DFT results

reaction Al(CH3CH(CH2)CH3)2(hfac)* → Al(CH3CH(CH2)CH3)2* + hfac* on Al-terminated θ-CuAl2(001), hfac: hexafluoroacetylacetonate / rev-vdW-DF2 (remark: DFT didn't follow the whole path) / Al-O separation at the saddle point for the dissociating bond 2.45 Å / imaginary frequency of the transition state (magnitude, rigid slab) 65 cm-1 / net charge on the adsorbate at the saddle point (Bader partitioning) -2.28 e / ZPE correction to E$_{a}$,fwd -0.05 eV
the gas-phase dissociation Ti(OiPr)2 → Ti(OiPr) + OiPr / PBE0-D3(BJ)//ωB97X-D3(BJ) (remark: not checked against measurements; a ground state's spin is unsure) / energy required to break the bond at T = 0 K 4.85 eV
fluorine-on-oxygen substitutional defect in amorphous indium-gallium-zinc oxide (In:Ga:Zn molar ratio of 4:1:1), fourfold O site in the pristine host, with Zn at 2.02 Å and In at 2.16, 2.16 and 2.39 Å / HSE (remark: a learned potential made the glass; not checked against measurements; one site in one model) / O vacancy filling energy relative to ½F$_{2}$ (q = 0 empty, q = +1 filled, E$_{F}$ at the CBM, negative if exothermic) -4.82 eV / O vacancy filling energy relative to ½F$_{2}$ (q = +2 empty, q = +1 filled, E$_{F}$ at the CBM, negative if exothermic) -4.32 eV
breaking of the Si-N bond by HF2⁻(aq) in SiN_x modeled as the cluster SiF3-NHSi(OH)3, 3 additional explicit H₂O, etchant at 1 mol L⁻¹, associative reaction path / LC-ωPBE-D3(BJ)/SMD//B3LYP-D4 (remark: this method missed its lab check) / relative Gibbs energy of the pre-reactive complex (25 °C, separated reactants as zero) 13.2 kJ/mol / free energy of intermediate 1 (adduct) at 25 °C with respect to the separated reactants -17.5 kJ/mol / G(TS2) − G(separated reactants) for H transfer at 25 °C 3.7 kJ/mol / Gibbs energy ΔG of the 2nd intermediate (addition complex) relative to the infinitely separated reactants at 25 °C -19.0 kJ/mol / G(TS3, Si-O forming) − G(separated reactants) at 25 °C -9.3 kJ/mol / relative Gibbs energy of intermediate 3 (adduct, 25 °C, separated reactants = 0) -58.8 kJ/mol